V₂Re [P4₂/mnm] was studied in r2SCAN meta-GGA, where its formation enthalpy equals -0.16 eV atom⁻¹.